DFT results

[r²SCAN] Pt2B (P63/mmc) (remark: has imaginary modes; without LO-TO splitting): highest zone-center phonon = 515 cm-1